DFT results

| formula | symmetry | system | theory | remark | result |
|---|---|---|---|---|---|
| BeHgMgS3 | Imm2 | - | DFT (r2SCAN) | - | optical absorption threshold at 10 per micron 2.958 eV; 589 nm reflectivity 20.55 %; real part of the complex refractive index at 589 nm 2.657; optical extinction coefficient at a wavelength of 589 nm 0.057; real part of the complex refractive index at 193 nm 2.820; optical extinction coefficient at a wavelength of 193 nm 1.436 |
| F4Gd3O2 | I4/mmm | - | DFT (r2SCAN) | - | E_f -3.9 eV per atom |
| CmO2 | Fm-3m | -1% biaxial strain in the (111) plane | DFT (r2SCAN) | doubtful | DOS within ~0.2 eV of E_F 0.583 states/eV per atom; average v_F 2.013 10⁵ m/s; spin polarization near E_F 100 % |
| In3GaO | Pm-3m | - | MACE-MPA-0 (machine-learned potential) | - | Hill-averaged shear modulus G_H 8.76 GPa; isotropic Young's modulus in the Voigt–Reuss–Hill (VRH) scheme 24.14 GPa; c11 60.33 GPa; c12 19.45 GPa; c44 4.55 GPa; ν (Hill average) 0.378 |